Computed values

With DFT-PBE, we obtain for HfTaC2 (R-3m, rhombohedral) (remark: doubtful: it includes the strain energy of another functional's geometry) a formation energy of -0.9 eV/atom.
Calculations on YFeSi (P4/nmm, tetragonal) with DFT-PBEsol yield a formation energy of -0.7 eV/atom.
With DFT-PBEsol, we obtain for Os2GaP (P21, monoclinic) a formation energy of -0.1 eV/atom.
With WC, we obtain for RuNiSi4 (R-3m, rhombohedral) (remark: doubtful: it includes the strain energy of another functional's geometry) a formation energy of -0.4 eV/atom.
Calculations on ordered HfGe0.5Si0.5Se (P-4m2, tetragonal) with PET-OMat-S (machine-learned potential) yield a formation energy of -1.0 eV/atom.
With BLYP, we obtain for SrBi2 (Cmcm, orthorhombic) a formation energy of -0.6 eV/atom.
With TPSS, we obtain for Sr2HfSnO6 (C2/m, monoclinic) (remark: doubtful: it includes the strain energy of another functional's geometry) a formation energy of -2.9 eV/atom.
With DFT-r2SCAN, we obtain for ordered CdS0.5Se0.5 (P4/nmm, tetragonal) (remark: doubtful: it includes the strain energy of another functional's geometry) a formation energy of -0.7 eV/atom.
With PW91, we obtain for BaH2 (Pnma, orthorhombic) a formation energy of -0.7 eV/atom. In the lab, it shows a formation enthalpy of -171.5 kJ/mol (orthorhombic, 298 K).
With DFT-PBEsol, we obtain for cubic perovskite SrHfO3 a formation energy of -3.5 eV/atom. Experiment gives SrHfO3 (monoclinic) a formation enthalpy of -1827 kJ/mol.
Calculations on Re2Al (I4/mmm, tetragonal) with PET-OMAD-S (machine-learned potential) yield a formation energy of -0.2 eV/atom.
Calculations on SnSi2O6 (C2, monoclinic) with DFT-PBEsol (remark: doubtful: it includes the strain energy of another functional's geometry) yield a formation energy of -2.3 eV/atom.
Calculations on ordered LiGaSe1.5Te0.5 (P3m1, trigonal) with PBE+D3(BJ) yield a formation energy of -0.5 eV/atom.
With MACE-MPA-0 (machine-learned potential), we obtain for Au2ZnO4 (I41/amd) a formation energy of -0.5 eV/atom.
Calculations on MnRuPt4Al2 (R-3m, rhombohedral) with DFT-PBEsol (remark: doubtful) yield a formation energy of -0.4 eV/atom.
With DFT-PBEsol, we obtain for SiSn (P3m1) a formation energy of 0.2 eV/atom.
Calculations on TiTa (Pm-3m, cubic) with PET-OMAD-S (machine-learned potential) yield a formation energy of 0.1 eV/atom.
Calculations on Pb3ZrTi2O9 (P4mm, tetragonal) with DFT-PBE yield a formation energy of -2.4 eV/atom.
With DFT-PBEsol, we obtain for Lu2ScAl9 (P-3m1, trigonal) (remark: doubtful: it includes the strain energy of another functional's geometry) a formation energy of -0.4 eV/atom.
Calculations on Hf4AuAgAl6 (C2/m, monoclinic) with LAK (remark: doubtful: it includes the strain energy of another functional's geometry) yield a formation energy of -0.4 eV/atom.
Calculations on Zr4H5 (P-42m, tetragonal) with PET-OMat-S (machine-learned potential) yield a formation energy of -0.5 eV/atom.
With WC, we obtain for PbSiCSn (P3m1) (remark: doubtful: it includes the strain energy of another functional's geometry) a formation energy of 0.5 eV/atom.
With MACE-MPA-0 (machine-learned potential), we obtain for ordered In1.5Ga0.5NAs (P3m1, trigonal) a formation energy of 0.0 eV/atom.
With PBE+D3, we obtain for Sn2GeSb (Cm) a formation energy of 0.1 eV/atom.